DFT results

Task: estimate the HSE06 result for a P atom occupying a Si lattice site neighboring a N atom occupying an O lattice site in low quartz (SiO2) (charge -1, spin 1/2, about C1 symmetry, nucleus: O with 1 Si at 1.60 Å and 1 P at 1.79 Å, 1.79 Å from the atom with the most spin) (remark: this charge is never the stable one).
Answer: ¹⁷O principal hyperfine coupling constant (smallest in magnitude) -85.1 MHz, intermediate-magnitude principal value of the ¹⁷O hyperfine tensor -86.6 MHz, principal component of A(¹⁷O) with the largest absolute value -183 MHz and core contribution to the ¹⁷O Fermi contact term 25.5 MHz